| Compound | Space group | Theory | Volume [A^3/atom] |
|---|---|---|---|
| tetragonal Al4 Cu2 Mo1 Nb1 | P-4m2 | r2SCAN+SOC | 14.6 |